First-principles data

RuLaH₆ (P2/c) by r2SCAN → volumetric mass density 5.49 g/cm³, decomposition energy (negative if stable) 144 meV/atom, crystal binding energy relative to isolated atoms 3.33 eV atom⁻¹, density of states at the Fermi level 0.04 per eV per atom
O1-NiO₂ (P3̄m1) by r2SCAN+U → volumetric mass density 4.89 g/cm³
Cu₂Ba₂Se₃ (P2₁/m) by r2SCAN → volumetric mass density 5.82 g/cm³, decomposition energy (negative if stable) 91 meV/atom, crystal binding energy relative to isolated atoms 4.12 eV atom⁻¹
rock-salt CaTe (Fm-3m) by r2SCAN → volumetric mass density 4.29 g/cm³, decomposition energy (negative if stable) -1006 meV/atom, crystal binding energy relative to isolated atoms 4.10 eV atom⁻¹; vs experimental value: density 4.33 g/cm³ (B1), cohesive energy 662 kJ/mol, or 3.43 eV per atom (heats of formation)
RuSnPd₂Te₆ (P2/m) by r2SCAN+rVV10 → volumetric mass density 8.13 g/cm³, decomposition energy (negative if stable) 40 meV/atom, crystal binding energy relative to isolated atoms 3.75 eV atom⁻¹, density of states at the Fermi level 0.29 per eV per atom
Gd3O4 (C2/m) by r2SCAN → volumetric mass density 8.17 g/cm³, decomposition energy (negative if stable) 40 meV/atom, crystal binding energy relative to isolated atoms 6.85 eV atom⁻¹, density of states at the Fermi level 0.04 per eV per atom
Ni3InIO8 (P-1) by r2SCAN+U → volumetric mass density 5.54 g/cm³, decomposition energy (negative if stable) 295 meV/atom
FeHfSi₃ (Cmmm) by r2SCAN → volumetric mass density 7.14 g/cm³, decomposition energy (negative if stable) 140 meV/atom, crystal binding energy relative to isolated atoms 5.38 eV atom⁻¹, density of states at the Fermi level 0.47 per eV per atom
TiLiO₂ (Cm) by r2SCAN → volumetric mass density 3.95 g/cm³, decomposition energy (negative if stable) 21 meV/atom, crystal binding energy relative to isolated atoms 5.84 eV atom⁻¹; vs experimental value: TiLiO2 (Fm-3m): density 3.8 g/cm³ (powder, cubic, disordered Li and Ti)
NiAgO₃ (R3̄) by r2SCAN → volumetric mass density 6.66 g/cm³, decomposition energy (negative if stable) 122 meV/atom, crystal binding energy relative to isolated atoms 3.74 eV atom⁻¹, density of states at the Fermi level 0.45 per eV per atom
MoP₄ (Pmc2₁), no spin by r2SCAN+rVV10 → volumetric mass density 4.20 g/cm³, crystal binding energy relative to isolated atoms 4.29 eV atom⁻¹
GeBPO₅ (P2₁2₁2₁) by r2SCAN+rVV10 → volumetric mass density 3.06 g/cm³, decomposition energy (negative if stable) 65 meV/atom, crystal binding energy relative to isolated atoms 5.70 eV atom⁻¹
V₂RuO₇ (Pa3̄) by r2SCAN+rVV10 → volumetric mass density 3.38 g/cm³, decomposition energy (negative if stable) 65 meV/atom, crystal binding energy relative to isolated atoms 5.71 eV atom⁻¹, density of states at the Fermi level 0.29 per eV per atom
V₃LiO₈ (P2₁/m) by r2SCAN+rVV10 → volumetric mass density 3.63 g/cm³, decomposition energy (negative if stable) -14 meV/atom, crystal binding energy relative to isolated atoms 5.79 eV atom⁻¹
V₂MnKRbO₇ (P4₂/mnm) by r2SCAN+U → volumetric mass density 3.10 g/cm³, decomposition energy (negative if stable) 1 meV/atom
Co2CuGe2 (Pmma) by r2SCAN → volumetric mass density 8.62 g/cm³, crystal binding energy relative to isolated atoms 4.28 eV atom⁻¹, density of states at the Fermi level 0.409 per eV per atom
Cu₄O (C2/m) by r2SCAN → volumetric mass density 7.99 g/cm³, decomposition energy (negative if stable) 43 meV/atom, crystal binding energy relative to isolated atoms 3.95 eV atom⁻¹, density of states at the Fermi level 0.27 per eV per atom
WPt3 (Pm-3m) by r2SCAN → volumetric mass density 20.74 g/cm³, decomposition energy (negative if stable) 257 meV/atom, crystal binding energy relative to isolated atoms 6.30 eV atom⁻¹, density of states at the Fermi level 0.66 per eV per atom
Ag4RuO5 (P-1) by r2SCAN → volumetric mass density 7.08 g/cm³, decomposition energy (negative if stable) -4 meV/atom, crystal binding energy relative to isolated atoms 3.68 eV atom⁻¹
Sc₂CoSrS₆ (C2/m) by r2SCAN → volumetric mass density 3.33 g/cm³, decomposition energy (negative if stable) 78 meV/atom, crystal binding energy relative to isolated atoms 4.91 eV atom⁻¹, density of states at the Fermi level 0.10 per eV per atom
1T-TiSe₂ (P3̄m1) by r2SCAN+rVV10 → volumetric mass density 5.17 g/cm³, crystal binding energy relative to isolated atoms 4.74 eV atom⁻¹, density of states at the Fermi level 0.177 per eV per atom; vs experimental value: density 5.26 g/cm³ (hexagonal), cohesive energy 4.49 eV per atom (heats of formation)
MnTi₆Ge (P4̄) by r2SCAN → volumetric mass density 5.21 g/cm³, decomposition energy (negative if stable) 77 meV/atom, crystal binding energy relative to isolated atoms 4.61 eV atom⁻¹, density of states at the Fermi level 0.80 per eV per atom
B2O3 (Pbcn) by r2SCAN → volumetric mass density 3.09 g/cm³, decomposition energy (negative if stable) 23 meV/atom, crystal binding energy relative to isolated atoms 6.70 eV atom⁻¹; vs experimental value: B2O3 (amorphous): density 1850 kg/m³, or 1.85 g/cm³; B2O3 (phase not stated): cohesive energy 6.467 eV per atom (heats of formation)
MgPNS₂ (P4₂/mcm) by r2SCAN+rVV10 → volumetric mass density 2.21 g/cm³, decomposition energy (negative if stable) 321 meV/atom, crystal binding energy relative to isolated atoms 3.92 eV atom⁻¹